First-principles data

A C atom (in C9H21O3Ti; bonded to H, O and 2 C; one of 3 alike) of the adsorbed product of the step O-H* + Ti(OiPr)4 → O-Ti(OiPr)3* + iPrOH on hydroxylated m-HfO2(-111) slab with 2.3 singly coordinated and 2.3 bridge-bonded OH groups per nm² of surface (at a coverage of 0.76/nm²) was studied in HSE06 ΔSCF on r²SCAN+rVV10 geometries (remark: not checked against measurements; the product may have lower forms), where its core-level C 1s binding-energy shift (relative to C bonded to H, O and 2 C in gaseous Ti(OiPr)4) equals -0.27 eV.
A C atom (in C10H25HfN2O; bonded to 3 H and N; C-N 1.45 Å) of the adsorbed product of the step O-Hf(NEtMe)3* + tBuOH → O-Hf(NEtMe)2(OtBu)* + HNEtMe (earlier: Hf(NEtMe)4 binds at O-H and loses NEtMe as HNEtMe) on (101) surface of α-cristobalite SiO2 with a single-silanol density of 4.9 nm⁻² (at a coverage of 0.61/nm²) was studied in r²SCAN ΔSCF on r²SCAN+rVV10 geometries (remark: not checked against measurements; the product may have lower forms), where its core-level C 1s binding-energy shift relative to C bonded to 3 H and N in gaseous Hf(NEtMe)4, a mean over 4 such atoms equals 0.13 eV, its initial-state part of the C 1s shift relative to C bonded to 3 H and N in gaseous Hf(NEtMe)4, a mean over 4 such atoms equals 0.59 eV and its final-state (screening) contribution to the C 1s core-level shift relative to C bonded to 3 H and N in gaseous Hf(NEtMe)4, a mean over 4 such atoms equals -0.46 eV.